First-principles data

compound	space group	theory	remark	result
MgPbSSe	R3m	HLE17	-	hole effective mass m_h* harmonically averaged over directions 0.393 m_0
NiTa2O6	C2/m	hybrid DFT (HSE06)	doubtful	hole effective mass m_h* harmonically averaged over directions 1.466 m_0
vacancy-ordered double perovskite Cs2ZrBr6	Fm-3m	DFT-LDA	doubtful	hole effective mass m_h* harmonically averaged over directions 1.474 m_0
AgCuCdSiS4	I-4	AK13	-	hole effective mass m_h* harmonically averaged over directions 0.942 m_0
Cs2TaOCl5	I4mm	DFT (r2SCAN)	-	hole effective mass m_h* harmonically averaged over directions 2.011 m_0
TiSHI	R3m	r²SCAN+D3(BJ)	-	hole effective mass m_h* harmonically averaged over directions 1.443 m_0
ordered Ga2Te0.5Se2.5	P1	DFT (r2SCAN)	-	hole effective mass m_h* harmonically averaged over directions 0.347 m_0; highest phonon frequency at q = 0 for the cell used in the calculation 274.4 cm⁻¹; mixing enthalpy with respect to Cc Ga2Se3 and Cc Ga2Te3 14.41 meV atom⁻¹
Cd2GeSiN4	I-4	TASK	-	hole effective mass m_h* harmonically averaged over directions 1.068 m_0
RbSc2F7	Cmmm	DFT (PBEsol)	doubtful	hole effective mass m_h* harmonically averaged over directions 4.432 m_0
CsLiCdS2	I-4m2	WC	-	hole effective mass m_h* harmonically averaged over directions 0.668 m_0
Hf2SnS3Se3	P3m1	DFT (r2SCAN)	-	hole effective mass m_h* harmonically averaged over directions 0.288 m_0
LuAgOSe	P4/nmm	DFT (r2SCAN)	-	hole effective mass m_h* harmonically averaged over directions 0.601 m_0
AuCNS	Pnnm	DFT (PBEsol)	doubtful	hole effective mass m_h* harmonically averaged over directions 0.709 m_0
NaGaP2Se3S3	P1	r²SCAN+D3(BJ)	-	hole effective mass m_h* harmonically averaged over directions 1.127 m_0
RbKZn2P2	P-3m1	r²SCAN+rVV10	-	hole effective mass m_h* harmonically averaged over directions 0.221 m_0
CsRb3S2	P-4m2	DFT (r2SCAN)	-	hole effective mass m_h* harmonically averaged over directions 2.374 m_0